| compound | symmetry | system | method | remark | result | expt. |
|---|---|---|---|---|---|---|
| InAlP2 | Pmn21 | - | GGA-PBEsol | without LO-TO splitting | highest-frequency Γ mode without LO–TO splitting 425 cm^-1 | - |
| delta-vanadium(III) nitride | - | - | GGA-PBEsol | - | density 6.369 g/cc; mean distance to the closest neighbouring atom 2.038 Å; unit-cell parameter a 4.076 Å; average V-site bond length (6 nearest neighbors) 2.038 Å | density 6 g/cm³, a = 4.136 Å (fcc metal lattice, 298 K) |
| MoSSe | P-3m1 | +3% uniaxial strain along [0001] | PBE+D3(BJ) | - | cell volume per atom 19.0 Å^3/atom | - |
| 2H-SiC | P63mc | started as wurtzite | GGA-PBE | doubtful: it includes the strain energy of another functional's geometry | formation energy -0.23 eV per atom | SiC (β, cubic, F-43m): formation enthalpy -65.3 kJ/mol (298 K) |
| indium gallium zinc oxide (InGaZnO4) | No. 160 | +1.5% (0001) biaxial strain, out-of-plane dimension fixed | HSE03 | - | theoretical energy gap 2.44 eV | unstrained InGaZnO4 (R-3m): band gap 3.5 eV (single crystal) |
| ZrHf3O8 | P2/m | - | SevenNet-0 (machine-learned potential) | without LO-TO splitting | highest-frequency Γ mode without LO–TO splitting 733 cm^-1 | - |
| Mn3CuN | P-4m2 | - | GGA-PBEsol | doubtful: it includes the strain energy of another functional's geometry | formation energy -0.20 eV per atom | - |
| Ru2SrBaO6 | No. 123 | - | GGA-PBEsol | - | formation energy -1.84 eV per atom | - |
| Ga4N2PAs | No. 6 | ε_biax = +1.6% in the (010) plane | GGA-PBEsol | - | unit-cell parameter a 6.024 Å; unit cell dimension b 3.483 Å; unit cell dimension c 6.244 Å; density 5.232 g/cc; mean distance to the closest neighbouring atom 2.083 Å; minimum first-shell distance around P 2.261 Å | - |
| zinc-blende SiGe | No. 216 | ε_biax = +3.6% in the (110) plane | GFN1-xTB (tight binding) | - | energy difference ΔE with respect to the unstrained lattice 26.03 meV atom⁻¹; average in-plane stress (σxx + σyy)/2 (tensile > 0) 4.686 GPa | - |
| TaTi2HfSi8 | No. 6 | external pressure of 6 GPa | PET-MAD-S 1.6 (machine-learned potential) | - | cell volume per atom 14.2 Å^3/atom | - |
| HfTiSi2 | Pmc21 | -3% uniaxial strain along [010] | WC | - | near-Fermi-level density of states (DOS, window half-width ≈ 0.2 eV) 0.258 states/eV per atom | - |
| Ge3Sn | No. 12 | - | r²SCAN | doubtful: it includes the strain energy of another functional's geometry | formation energy 0.08 eV per atom | - |
| MoWSe2Te2 | No. 156 | - | GGA-PBEsol | doubtful: it includes the strain energy of another functional's geometry | formation energy -0.37 eV per atom | - |
| MoWSe4 | No. 51 | ε_biax = +3% in the (100) plane | PBE+D3(BJ) | - | unit-cell parameter a 12.61 Å; unit cell dimension b 3.378 Å; unit cell dimension c 5.853 Å; density 7.934 g/cc; mean distance to the closest neighbouring atom 2.550 Å; minimum first-shell distance around W 2.547 Å | - |
| diarsenic triselenide (As2Se3) | - | isolated sheet, ε_biax = +1.6% in plane | GGA-PBEsol | without LO-TO splitting | highest-frequency Γ mode without LO–TO splitting 289 cm^-1 | - |
| Pt4SSe4Te3 | No. 6 | +1.2% shear deformation between [010] and [001] | r2SCAN+D3(BJ) | - | mean distance to the closest neighbouring atom 2.540 Å; minimum first-shell distance around Pt 2.459 Å; longest Pt–X distance (X = first-shell neighbor) 2.658 Å | - |
| Ti2PbMgO6 | No. 107 | - | MACE-MPA-0 (machine-learned potential) | - | cell volume per atom 14.0 Å^3/atom | - |
| Al2LuLaO6 | No. 121 | - | DFT-LDA | - | effective mass of electrons 0.70 mₑ | - |
| SnGeHf2O6 | - | isolated sheet, ε_biax = +1% in plane | SCAN | - | effective mass of electrons 1.11 mₑ | - |
| Mn | Fmmm | - | GGA-PBE | - | longest Mn–X distance (X = first-shell neighbor) 2.852 Å | - |
| V2NiSr4O10 | No. 139 | - | r²SCAN | - | magnetization M 0.11 μB per atom | - |
| AlCo2W | No. 225 | - | GGA-PBEsol | - | density 11.04 g/cc; mean distance to the closest neighbouring atom 2.523 Å; unit-cell parameter a 5.826 Å; average Co-site bond length (8 nearest neighbors) 2.523 Å | - |
| In4AlGaSe3S3 | Cm | at 1.5 GPa | HSE | - | theoretical energy gap 1.43 eV | - |
| Hg2STe | No. 115 | - | Stillinger-Weber (force field) | - | softest optical mode frequency at q = 0 (negative if unstable) 63.89 cm^-1 | - |
| ZnCd3S3Se | No. 6 | [010] axis strained uniaxially by +1.5% | r²SCAN | - | longest Cd–X distance (X = first-shell neighbor) 2.665 Å; average transverse strain -0.520 % | - |
| ScGe2SbTe5 | No. 156 | ε_biax = +2% in the (0001) plane | rev-vdW-DF2 | - | energy difference ΔE with respect to the unstrained lattice 5.925 meV atom⁻¹; average in-plane stress (σxx + σyy)/2 (tensile > 0) 1.532 GPa | - |
| W2VCrN4 | Pmm2 | -1% uniaxial strain along [100] | GGA-PBE | - | theoretical energy gap 0.00 eV | - |
| Zr2BiKO6 | No. 123 | - | GGA-PBEsol | - | density 6.279 g/cc; mean distance to the closest neighbouring atom 2.217 Å; unit-cell parameter a 4.107 Å; unit cell dimension c 8.254 Å; average Bi-site bond length (12 nearest neighbors) 2.781 Å | - |
| Ni6PtCoSi8 | No. 6 | external pressure of 10 GPa | GGA-PBEsol | - | near-Fermi-level density of states (DOS, window half-width ≈ 0.4 eV) 0.260 states/eV per atom | - |
| In3AlP3As | P1 | - | PET-OMAD-S (machine-learned potential) | - | cell volume per atom 24.7 Å^3/atom | - |
| V2LiNaO4 | No. 164 | - | PET-MAD-S 1.6 (machine-learned potential) | - | softest optical mode frequency at q = 0 (negative if unstable) 98.60 cm^-1 | - |